DFT results

Formula, Space group, Case, Theory, "Distance between the slab's top and bottom atomic planes, not counting H [angstrom]", Minimum interatomic distance excluding H atoms [angstrom]
hexagonal-diamond Ge, P63/mmc, "(10-11) surface, 10.9 Å film, hydrogen-capped", GGA-PBE, 10.66, 2.467